Computed values

When (1,3-cyclohexadiene)(p-cymene)ruthenium adsorbed on amorphous SiO2 with 4.1 OH per nm² (1.45 nm² cell) is calculated with transition-state theory on optB88-vdW//r2SCAN+rVV10 (remark: not checked against measurements; one patch of a glass that a learned potential made; the slab has a lower form), the Arrhenius E_des for intact molecular desorption at 250 °C is 1.43 eV, the base-10 logarithm of the rate constant for desorption of the intact molecule in s⁻¹ at 150 °C is 2.0, the base-10 logarithm of the rate constant for desorption of the intact molecule in s⁻¹ at 250 °C is 5.2, the base-10 logarithm of the rate constant for desorption of the intact molecule in s⁻¹ at 350 °C is 7.4 and the base-10 logarithm of the rate constant for desorption of the intact molecule in s⁻¹ at 450 °C is 9.0.